Calculated properties

PBEsol on HSE06 geometries run on o-hafnium dioxide (space group Pca21), (Ti_{Hf}–Zr_{Hf}) defect complex, charge +1, spin 1/2, about C1 symmetry, nucleus: Ti with 7 O at 1.88 to 2.27 Å, part of the defect, 2.15 Å from the atom with the most spin (remark: not checked against measurements; a lower, rearranged state exists; the electron may be partly the host's own) finished: ⁴⁷Ti quadrupolar coupling constant = 30.3 MHz
HSE06 run on tetragonal SrTiO3 (space group I4/mcm), Co on Ti's site, charge -2, spin 3/2, about Ci symmetry, nucleus: Ti with 6 O at 1.82 to 2.05 Å, 3.85 Å from the atom with the most spin, mean of 2 alike (remark: not checked against measurements; some of the distortion may be the host's own) finished: ⁴⁷Ti quadrupolar coupling constant = -18.3 MHz, quadrupolar asymmetry parameter η_Q = 0.40
HSE06 run on m-zirconium oxide, (Ti_{Zr}–O_{i}) defect complex, charge -1, spin 1/2, about C1 symmetry, nucleus: Ti with 7 O at 1.84 to 2.61 Å, part of the defect, 3.64 Å from the atom with the most spin (remark: not checked against measurements; this charge is never the stable one; the sign means little, as η is near 1) finished: ⁴⁷Ti quadrupolar coupling constant = -26.1 MHz, quadrupolar asymmetry parameter η_Q = 0.96
PBEsol on HSE06 geometries run on wurtzite aluminium nitride (space group P63mc), (S_{N}–Ti_{Al}) defect complex, charge 0, spin 1, about C3v symmetry, nucleus: Ti with 4 N at 2.04 to 2.42 Å and 1 S at 2.35 Å, part of the defect and with the most spin (remark: not checked against measurements) finished: ⁴⁷Ti quadrupolar coupling constant = 3.23 MHz
DD-PBE0 on HSE06 geometries run on HfZrO4 (space group Pc), Al on Hf's site next to Ti on Hf's site, polar orthorhombic phase, Hf and Zr in alternate (001) planes, charge 0, spin 1/2, about C1 symmetry, nucleus: Ti with 7 O at 1.84 to 2.71 Å, part of the defect, 2.71 Å from the atom with the most spin (remark: not checked against measurements; a lower, rearranged state exists) finished: ⁴⁷Ti quadrupolar coupling constant = 46.9 MHz
PBEsol on HSE06 geometries run on anatase TiO2 (space group I41/amd), Cr on Ti's site, charge 0, spin 1, about C2v symmetry, nucleus: Ti with 6 O at 1.94 to 1.98 Å, 3.75 Å from the atom with the most spin, mean of 2 alike (remark: not checked against measurements) finished: ⁴⁷Ti quadrupolar coupling constant = 9.46 MHz